DFT results

1. elementary step cyclo[C(CHC)CCHCHCH]_ads → cyclo[C(CHC)CCCHCH]_ads + H_ads at the Al-terminated RuAl(100) surface: RPBE//rev-vdW-DF2 (remark: not checked against measurements) energy of reaction with all species adsorbed separately 0.44 eV
2. amorphous SiO2 with 4.1 OH per nm², reaction O-H* + (O)2GaMe* → (O)3Ga* + CH4 (later ligand exchange; following O-H* + GaMe3 → O-GaMe2* + CH4 and then O-H* + O-GaMe2* → (O)2GaMe* + CH4; the grafted Ga is bonded to two O of the surface), 1.45 nm² cell: ωB97M-V//r²SCAN+rVV10 (remark: not checked against measurements; may be largely strain; one patch of a glass that a learned potential made) reaction energy with products at infinite separation 1.49 eV, energy change of reaction up to the adsorbed products 1.23 eV, product desorption energy 0.27 eV
3. the reaction Ir(CH2CHCCH2)(Cp)* → Ir(Cp)* + CH2CHCCH2* on Ir(111): optB88-vdW//rev-vdW-DF2 (remark: this method puts whole depositions too far uphill) energy of reaction with all species adsorbed separately -0.28 eV
4. the reaction CH3C(O)2CHC(CH3)O* → CH3C(CH)O* + CH3C(O)O* on Mo(321): optB88-vdW//rev-vdW-DF2 (remark: not checked against measurements) energy of reaction with all species adsorbed separately -0.45 eV
5. dissociation step *CH3NH2 → *CH3 + *NH2 on the (100) facet of TiN terminated by both N and Ti: optB88-vdW//rev-vdW-DF2 (remark: not checked against measurements) energy of reaction with all species adsorbed separately 0.15 eV
6. the reaction C2H5* + O* → C2H4* + OH* on Ru(0001): r²SCAN+rVV10//rev-vdW-DF2 (remark: not checked against measurements) energy of reaction with all species adsorbed separately 0.26 eV
7. a-Al2O3 (7.2 OH/nm²), reaction O-H* + RuCp2 → O-Ru(C5H5)* + CpH (RuCp2 = bis(cyclopentadienyl)ruthenium), 1.11 nm² surface unit cell: HSE06-D3(BJ)//r²SCAN+rVV10 (remark: not checked against measurements; one patch of a glass that a learned potential made; the slab has a lower form) reaction energy before product desorption, relative to the separated reactants 0.78 eV, reaction energy to the fully separated products, referenced to the separated reactants 1.53 eV, by-product desorption energy 0.75 eV
8. otherwise H-terminated Ge(001)-2×1 with −1.5% in-plane strain, reaction Cl* + H* → HCl(g) (recombinative desorption) with one atom from each of two neighbouring top atoms that aren't dimerised (GeH-Cl and GeH-H), surface cell area 2.48 nm²: rev-vdW-DF2//r²SCAN+rVV10 (remark: not checked against measurements) reaction energy with products at infinite separation 0.48 eV, energy change of reaction up to the adsorbed products 0.33 eV, product desorption energy 0.14 eV